Calculations on an unsupported ultrathin film of alpha-phase Al$_{2}$O$_{3}$ (corundum, R$\bar{3}$c) consisting of 8 cation layers parallel to (01$\bar{1}$2) (clean surfaces, biaxial strain ε = +2%, indices of the 4.8 × 4.8 × 13.0 Å bulk cell) with r²SCAN+rVV10 (remark: not checked against measurements) yield an in-plane stress along the 4.84 Å cell edge in the bulk crystal at the same strain (tensile positive) of 9.34 GPa, an in-plane stress perpendicular to the 4.84 Å cell edge in the bulk crystal at the same strain (tensile positive) of 8.76 GPa, an abs(σ$_{xy}$) of the bulk at equal strain (x ∥ 4.84 Å cell edge, xy = film plane) of 0.00 GPa, a diagonal component of the surface stress tensor along the 4.84 Å cell edge (tension positive) of -0.16 N/m, a surface stress f$_{⊥}$ (perpendicular to the 4.84 Å cell edge, positive for tension) of 1.83 N/m and a magnitude of the shear component of the surface stress along the 4.84 Å axis of 0.00 N/m.